Within DFT (r2SCAN), TaNbO2I4 [#8] is found to have an electronic permittivity of 6.87.
Within DFT (r2SCAN), LiZnAl [Imma] is found to have an energy of formation of -0.1 eV/atom.
Within Boltzmann equation in PET-MAD, on a structure that the potential relaxed and DFT didn't, PdAu2O4 [#83] (temperature: 300) is found to have a share of the lattice thermal conductivity that is tunnelling between modes at 300 K by the Boltzmann equation in a learned potential of 0.0 %, a share of the heat-carrying phonons' scattering that is by four-phonon collisions at 300 K by the Boltzmann equation in a learned potential of 6 % and a free path beyond which half of the heat is carried at 300 K by the Boltzmann equation in a learned potential of 146.3 nm.
lutetium oxide iodide [#129] was studied in DFT (r2SCAN), where its electronic permittivity by r2SCAN equals 4.59.